r2SCAN+rVV10 shifted to the HSE06 gap run on Br2Ga2I2Pb [C2/m] finished: index of refraction at 44° to the a-axis for a wavelength of 589 nm = 2.54, refractive index nb at 589 nm = 2.74, 589 nm refractive index for polarization 14° off the c-axis = 2.76
DFT-r2SCAN run on BaIrCuGa [R3m] finished: density of states at the Fermi level = 0.54 per eV per atom
DFT-r2SCAN run on MgAg4Al2 [I4/mmm] finished: imaginary part of the dielectric constant due to interband transitions at 3 eV = 10, imaginary part of the dielectric constant due to interband transitions at 5 eV = 3.0
DFT-r2SCAN run on Pd6SbSiSr2 [C2/m] finished: reflectivity at 450 nm = 51 %, reflectivity at 550 nm = 50 %, reflectivity at 633 nm = 50 %, reflectivity at 650 nm = 50 %
DFT-r2SCAN run on CuLiO [I4/mmm] finished: conduction-band effective mass = 0.63 m_0
DFT-r2SCAN run on Ca3In2N4 [C2/c] finished: density = 4.78 g/cc
DFT-r2SCAN run on dibarium silicide (Ba2Si) [P-62m] finished: electron occupation of the 5p subshell per barium atom = 6.0, occupied Ba 5p band center relative to the Fermi level = -14.23 eV, electron occupation of the 3p subshell per silicon atom = 4.3, occupied Si 3p band center relative to the Fermi level = -1.09 eV
DFT-r2SCAN run on P2RhSi3 [P1] finished: valence-band hole effective mass at an angle of 25° to the reciprocal axis a* = 0.41 m_0, hole effective mass mh* at 6° to the [10−1] axis = 0.58 m_0, hole mass mh at 6° off the b-axis = 0.82 m_0